Calculated properties

| compound | system | theory | remark | result |
|---|---|---|---|---|
| pair of neutral Nb atoms in vacuum | lowest electronic state found, relative to the separated-atom limit | scalar-relativistic MP2 | not checked against measurements; far from CCSD(T), as second order isn't enough | interatomic potential at 1.4 Å 16.23 eV; interatomic potential at 1.5 Å 5.164 eV; interatomic potential at 1.6 Å -1.645 eV; interatomic potential at 1.8 Å -7.647 eV; interatomic potential at 2 Å -10.12 eV |
| an isolated pair of neutral Ir and Pb atoms | lowest electronic state found, relative to the separate atoms | scalar-relativistic ωB97M-V | not checked against measurements | interatomic potential at 1 Å 374.7 eV; interatomic potential at 1.1 Å 240.0 eV |
| an isolated pair of neutral As and Ir atoms | lowest electronic state found, relative to the separate atoms | scalar-relativistic ωB97M-V | not checked against measurements; lacks spin-orbit coupling, which matters here | interatomic potential at 1 Å 197.6 eV; interatomic potential at 1.1 Å 123.3 eV; interatomic potential at 1.2 Å 75.60 eV; interatomic potential at 1.3 Å 45.35 eV; interatomic potential at 1.4 Å 26.24 eV; interatomic potential at 1.5 Å 14.14 eV |
| isolated neutral P–Cd atom pair | lowest electronic state found, relative to the separated-atom limit | scalar-relativistic LDA | not checked against measurements | interatomic potential at 0.25 Å 7732.8 eV; interatomic potential at 0.3 Å 5137.8 eV; interatomic potential at 0.35 Å 3569.6 eV; interatomic potential at 0.4 Å 2504.3 eV; interatomic potential at 0.45 Å 1796.9 eV; interatomic potential at 0.5 Å 1323.3 eV |
| isolated neutral Ti–Cr atom pair | lowest electronic state found, relative to the separated-atom limit | scalar-relativistic PBE0 | not checked against measurements | interatomic potential at 0.5 Å 998.4 eV; interatomic potential at 0.6 Å 527.1 eV; interatomic potential at 0.7 Å 281.7 eV; interatomic potential at 0.8 Å 157.1 eV; interatomic potential at 0.9 Å 90.40 eV; interatomic potential at 1 Å 52.85 eV |
| an isolated pair of neutral Ne and Nb atoms | lowest electronic state found, relative to the separate atoms | scalar-relativistic r2SCAN | not checked against measurements | interatomic potential at 1.8 Å 1.995 eV; interatomic potential at 2 Å 0.714 eV; interatomic potential at 2.2 Å 0.246 eV; interatomic potential at 2.4 Å 0.085 eV; interatomic potential at 2.6 Å 0.030 eV |
| an isolated pair of neutral In and Pb atoms | lowest electronic state found, relative to the separate atoms | scalar-relativistic ωB97M-V | not checked against measurements; lacks spin-orbit coupling, which matters here | interatomic potential at 2 Å 4.052 eV; interatomic potential at 2.2 Å 0.925 eV; interatomic potential at 2.4 Å -0.737 eV; interatomic potential at 2.6 Å -1.445 eV |
| isolated neutral K–Cd atom pair | lowest electronic state found, relative to the separated-atom limit | scalar-relativistic Hartree-Fock | not checked against measurements | interatomic potential at 0.6 Å 959.8 eV; interatomic potential at 0.7 Å 563.2 eV; interatomic potential at 0.8 Å 338.4 eV; interatomic potential at 0.9 Å 213.5 eV; interatomic potential at 1 Å 141.0 eV; interatomic potential at 1.1 Å 96.18 eV |
| isolated neutral P–Se atom pair | lowest electronic state found, relative to the separated-atom limit | scalar-relativistic PBE0 | not checked against measurements | interatomic potential at 1.8 Å -2.794 eV; interatomic potential at 2 Å -3.816 eV |
| isolated neutral Ni–Sb atom pair | lowest electronic state found, relative to the separated-atom limit | scalar-relativistic LDA | not checked against measurements | interatomic potential at 1.3 Å 35.24 eV; interatomic potential at 1.4 Å 21.05 eV; interatomic potential at 1.5 Å 11.68 eV; interatomic potential at 1.6 Å 5.613 eV; interatomic potential at 1.8 Å -0.667 eV; interatomic potential at 2 Å -2.956 eV |
| isolated neutral Ar–As atom pair | lowest electronic state found, relative to the separated-atom limit | scalar-relativistic LDA | not checked against measurements | interatomic potential at 0.2 Å 10995.0 eV; interatomic potential at 0.25 Å 6728.1 eV; interatomic potential at 0.3 Å 4352.9 eV; interatomic potential at 0.35 Å 2971.4 eV; interatomic potential at 0.4 Å 2126.6 eV; interatomic potential at 0.45 Å 1566.6 eV |
| an isolated pair of neutral As and Au atoms | lowest electronic state found, relative to the separate atoms | scalar-relativistic CCSD(T) | not checked against measurements | interatomic potential at 1.8 Å 2.374 eV; interatomic potential at 2 Å -0.942 eV; interatomic potential at 2.2 Å -2.010 eV |
| isolated neutral Zr–Ta atom pair | lowest electronic state found, relative to the separated-atom limit | scalar-relativistic ωB97M-V | not checked against measurements; lacks spin-orbit coupling, which matters here | interatomic potential at 1.8 Å 0.834 eV; interatomic potential at 2 Å -1.566 eV |
| isolated neutral Be–Zr atom pair | lowest electronic state found, relative to the separated-atom limit | scalar-relativistic r2SCAN | not checked against measurements | interatomic potential at 0.35 Å 994.8 eV; interatomic potential at 0.4 Å 708.6 eV; interatomic potential at 0.45 Å 514.5 eV; interatomic potential at 0.5 Å 381.4 eV; interatomic potential at 0.6 Å 222.7 eV |
| isolated neutral Rh–Ba atom pair | lowest electronic state found, relative to the separated-atom limit | scalar-relativistic LDA | not checked against measurements | interatomic potential at 0.35 Å 9166.6 eV; interatomic potential at 0.4 Å 6351.7 eV; interatomic potential at 0.45 Å 4585.6 eV; interatomic potential at 0.5 Å 3389.0 eV; interatomic potential at 0.6 Å 1904.1 eV; interatomic potential at 0.7 Å 1097.5 eV |
| isolated neutral K–Rh atom pair | lowest electronic state found, relative to the separated-atom limit | scalar-relativistic PBE0 | not checked against measurements | interatomic potential at 1.2 Å 43.86 eV; interatomic potential at 1.3 Å 27.38 eV; interatomic potential at 1.4 Å 16.67 eV; interatomic potential at 1.5 Å 9.767 eV; interatomic potential at 1.6 Å 5.423 eV; interatomic potential at 1.8 Å 1.258 eV |